First-principles data

compound	space group	system	functional	remark	equilibrium activation energy of diffusion by Al vacancies, from its most stable site (Pt-rich) [eV]	equilibrium activation energy of diffusion by Al vacancies, from its most stable site (Al-rich) [eV]
Al₂Pt	Fm3̄m, no. 225	Sc impurity, rich limits set by the pure elements or spontaneous vacancies, ignoring other compounds	DFT (r2SCAN)	this method missed its lab check	1.84	3.29